First-principles data

In at the (10-11)[1-210] symmetric tilt grain boundary in hcp Ru, one solute atom per 0.66 nm² by DFT-r2SCAN (remark: only its sign was checked against measurements) => effect of solute on work of separation, per solute atom, Rice-Wang (positive = cohesion-enhancing, negative = embrittling), ground-state solute site on either fracture surface -2.29 eV, W_sep(segregated) − W_sep(clean), solute at the lowest-energy site on either fracture surface -0.56 J/m2